When the reaction YCl3(DME)* + 3 H* (on O) → Y vacancy holding 3 H + YCl3(DME)(g) (DME = 1,2-dimethoxyethane) at a top Y atom (originally bonded to 5 O) on clean Y2O3(111) surface of the bixbyite phase (1.94 nm² cell) is calculated with r²SCAN+rVV10 (remark: not checked against measurements; a state may be metastable), the desorption energy (E_des) of the etch product is 6.47 eV.
When an MFM capacitor at 0 V (ferroelectric: Pca21 Hf0.5Zr0.5O2 (111), both electrodes: Pt (111)) (6 cation planes thick, ordered alloy, fcc Pt strained to fit the film, abrupt single-domain model, polarization counted from cubic fluorite, with 1 O added for each outermost cation at its top interface, at the top electrode) is calculated with RPBE on r²SCAN+rVV10 geometries (remark: the same calculation in r2SCAN+rVV10 missed its lab check; an electrode reconstructed; includes any change in the interface's bonding), the change in electron Schottky barrier height on polarization reversal (P away from minus toward the electrode) is -0.28 eV.
We ran r²SCAN on an In atom (neighbours O at 2.02, 2.04, 2.07, 2.18 and 2.40 Å; nearest metal Ga at 2.90 Å; 2.54 Å from the defect) at an O vacancy (charge +2; the missing O was bonded to 1 In and 2 Ga; nearest metals Ga at 2.4 Å, In at 2.5 Å, Ga at 3.4 Å, In at 3.4 Å and Ga at 3.4 Å) in amorphous In-Ga-Zn-O (In:Ga:Zn = 2:3:1) (remark: not checked against measurements; a learned potential made the glass; includes a lasting rearrangement of the glass; without the cell's charged background, about 0.2 eV higher per unit of positive charge; with the core hole its sign may differ) and found that its initial-state ΔBE(In 1s) vs. the In mean in the defect-free film is 0.29 eV and its defect-induced initial-state shift in the In 1s binding energy of the same atom is 0.29 eV.
We ran transition-state theory on ωB97M-V//r²SCAN+rVV10 on the reaction H(g) + NH2* → NH* + H2(g) (abstraction by a radical) at a surface Si atom on otherwise H-covered 4H-SiC(0001) (a neighbouring Si bears H, 0.98 nm² cell) (remark: r2SCAN+rVV10 missed its lab check on barriers) and found that its log10 of the reaction rate per free site in s⁻¹ from the gas at 1 Torr and 1100 °C is 2.2, its log10 of the reaction rate per free site in s⁻¹ from the gas at 1 Torr and 1350 °C is 2.7 and its log10 of the reaction rate per free site in s⁻¹ from the gas at 1 Torr and 1600 °C is 3.0.
When the protonolysis reaction In(CH3)2Cl(g) + HCl(g) → In(CH3)Cl2(g) + CH4(g) is calculated with ωB97M-V//ωB97X-D3(BJ), the Eckart tunnelling factor κ at 100 °C for the highest TS is 2.2, the Eckart tunnelling factor κ at 200 °C for the highest TS is 1.6, the Eckart tunnelling factor κ at 300 °C for the highest TS is 1.4 and the Eckart tunnelling factor κ at 400 °C for the highest TS is 1.3.
We ran HSE on the Ge interstitial near the interface between HfO2/SiO2 and Si0.75Ge0.25(001) strained to Si (1.4 Å into the amorphous SiO2 from interface 4, the lower (001) face of Si0.75Ge0.25 against SiO2, bonded to 3 O at charge +2, bonded to 1 H + 1 O + 2 Si at charge 0, Fermi level at the VBM of Si0.75Ge0.25, against Ge) (remark: one site in one model; its depth differs with its charge; not checked against measurements) and found that its E_f (q = +1) is 2.55 eV.
When cleavage along a (0001) plane decorated with H interstitials in Ru (space group P63/mmc) (7.9 H per nm² or 1 per 2 primitive cells of the plane, neutral cell, cut between atomic planes 2.13 Å apart, with H on the relaxed surface after cleaving) is calculated with r²SCAN, the E_vac − EF (of the face with H) is 5.1 eV.
When an O atom (bonded to 3 Ga; 2.87 Å from the defect) at interstitial H (charge -1; as H on metal; nearest metals Ga at 1.6 Å, Ga at 2.3 Å, Ga at 2.4 Å, Ga at 2.9 Å and In at 3.2 Å) in a-In-Ga-O (cation ratio In:Ga = 1:5) is calculated with r²SCAN (remark: such values missed their lab check; a learned potential made the glass; usually not the lowest form at this charge), the electric quadrupole coupling constant C_Q of the O-17 nucleus is 6.28 MHz and the electric field gradient asymmetry parameter is 0.34.
We ran HSE06 on r²SCAN+rVV10 geometries on polar o-Hf0.5Zr0.5O2 with 12.5% of the cations replaced by Ce ((001) film at -2% biaxial strain, one quasi-random Hf14Zr14Ce4O64 cell, uniform polarization reversal with the polar and spacer layers swapping roles) and found that its calculated bandgap energy (at the transition state) is 4.1 eV.
We ran r²SCAN+rVV10 on a 3-layer stack of α-In2Se3-type In2S3 (fourfold side down) in AbBcA BaAcB AbBcA stacking (sites lettered from the bottom, anions in capitals) (remark: not checked against measurements; rough, as the gap is nearly or fully closed) and found that its VB maximum at 0.29 of the Γ-to-M segment (upper vacuum level set to zero) is -7.413 eV, its contribution of layer 1 from the bottom to the valence band maximum is 0.00 %, its contribution of layer 2 from the bottom to the valence band maximum is 0.00 %, its contribution of layer 3 from the bottom to the valence band maximum is 100 %, its conduction band minimum at Γ relative to the top vacuum level is -7.451 eV and its layer-projected weight of the conduction band minimum (CBM) on layer 1 from the bottom is 0.00 %.
When N_O-Zn_Ga in InGaZnO4 (space group P2/m) (with its cations ordered, on the O site with 2 Ga + 2 Zn neighbours at a mean 1.99 Å, net spin 2 μB at charge +2 and 1 μB at charge +1, in a metastable form at charge +1) is calculated with DD-r²SCAN + one-dimensional multiphonon theory with HSE06 coupling (remark: one charge is never the lowest (negative U); other routes probably dominate; such values missed their lab check badly, and real capture can be far faster), the direct MPE electron capture cross section at room temperature (initial charge +2) is 1.9e-16 cm².
When Pt_Mg in ordered Mg0.5Zn0.5Se (space group P-4m2) (an ordered alloy) is calculated with HSE, the highest stable charge state is 1 e.
We ran CCSD(T)//ωB97X-D3(BJ) on the metathesis reaction TiH2Br2 + SiH4 → TiH3Br + SiH3Br in the gas phase (remark: not checked against measurements) and found that its H(products) − H(reactants) at 298 K is 135.5 kJ/mol.
When F on O's site next to interstitial H in theta-Al2O3 (space group C2/m) (charge -1, spin 1/2, on the O site with 3 Al at a mean 1.83 Å, about C1 symmetry, nucleus: O with 3 Al at 1.78 to 1.85 Å, 3.37 Å from the atom with the most spin) is calculated with DD-PBE0 on HSE06 geometries (remark: this charge is never the stable one), the a_iso(¹⁷O) is -78.2 MHz, the anisotropic ¹⁷O hyperfine coupling constant b (A∥ = a + 2b) is -5.22 MHz, the ¹⁷O CQ is 3.07 MHz and the local spin population from Voronoi analysis is 0.056 electrons.
We ran transition-state theory with Eckart tunneling on ωB97M-V//ωB97X-D3(BJ) on the gas-phase insertion NbH3Cp2 + SiF2 → NbH2(SiHF2)Cp2 (remark: this method missed its lab check on rates; overstated, as the saddle lies below the reactants; may be far slower at low pressure) and found that its log₁₀ of the rate coefficient in cm³ molecule⁻¹ s⁻¹ at 100 °C in the high-pressure limit is -15.8, its log₁₀ of the rate coefficient in cm³ molecule⁻¹ s⁻¹ at 200 °C in the high-pressure limit is -15.7, its log₁₀ of the rate coefficient in cm³ molecule⁻¹ s⁻¹ at 300 °C in the high-pressure limit is -15.5 and its log₁₀ of the rate coefficient in cm³ molecule⁻¹ s⁻¹ at 400 °C in the high-pressure limit is -15.4.
When Ta_Zn in ZnO (in its lowest form at each charge) is calculated with DD-r²SCAN (remark: not checked against measurements), the minimum eigenvalue of the elastic dipole tensor P(q = +3), electron chemical potential at the VBM (positive for a defect that expands the host) is 13.0 eV, the middle of the three eigenvalues of the elastic dipole P, charge state q = +3, Fermi level pinned at the VBM, P > 0 for expansion is 20.9 eV and the most positive principal value of the elastic dipole tensor for charge state +3, Fermi level pinned at the VBM (positive for an expansive defect) is 20.9 eV.